A V(O)-Al(La) pair in A-type lanthanum(III) oxide (charge 0, on the O site with 4 La at 2.37 to 2.45 Å, atom: O with 5 La at 2.38 to 2.87 Å, 3.4 Å from the defect) was studied in PBEsol ΔSCF on r2SCAN geometries (remark: such values missed their lab check), where its oxygen 1s core-electron binding energy minus its value at the same site in the defect-free lattice equals -0.27 eV and its O 1s BE shift referenced to the mean over O sites in the pristine host equals -0.53 eV.